crystal	symmetry	system	method	result
Cs1 F5 Mo6 O16(0 0 1) surface	C2, monoclinic	-	HSE06, as a correction to r²SCAN+rVV10	HSE06 depth of the valence band maximum below the vacuum level 10.04 eV; EA (HSE06, most stable surface) 6.19 eV
Heusler Li₂CaSn	-	-	r2SCAN	net magnetic moment μ 0.00 Bohr magnetons per atom
Al1 Cu3 Er3 Si2	Cmc2₁, orthorhombic	-	r2SCAN	average energy of a set of vacancies 2.09 eV
InGaAs2	Pna21	-	r²SCAN+rVV10	ρ_calc 5.52 g/cm^3; energy relative to the most stable decomposition products 16 meV atom⁻¹; cohesive energy (E_coh) 3.33 eV per atom
arsenic pentaselenide	Fdd2, orthorhombic	-	r²SCAN+rVV10	volume per atom 30.6 Å^3/atom
Ba2 K1 Pt8(0001) surface	P3m1, trigonal	-	r2SCAN	specific surface energy 0.87 J/m²
Li2NiGe	F-43m	(110) surface, no spin	r2SCAN	work function Φ 3.78 eV
Al2TiO5	P-1	-	HSE06	computed lowest direct bandgap 5.31 eV
AlB	R3m	-	r²SCAN+rVV10	volume per atom 11.1 Å^3/atom
magnesium metavanadate	C2/m, monoclinic	-	r2SCAN	ρ_calc 3.17 g/cm^3; energy relative to the most stable decomposition products 19 meV atom⁻¹; cohesive energy (E_coh) 5.78 eV per atom
O16 Pt1 W4 Zn3	P1̄, triclinic	-	r²SCAN+U	ΔH_f -1.91 eV per atom
TlZr2AsSe2	P-6m2	-	r²SCAN+rVV10	shear modulus 28 GPa; Young's modulus E 72 GPa